- K2CdSnS4 (I-42m), +1.5% biaxial strain in the (110) plane: PBEsol energy relative to the unstrained cell 2.105 meV/atom, mean in-plane stress, positive in tension 0.887 GPa
- Y2Ag2Te (P-6m2): HSEsol (remark: without LO-TO splitting) highest zone-center phonon 218 cm⁻¹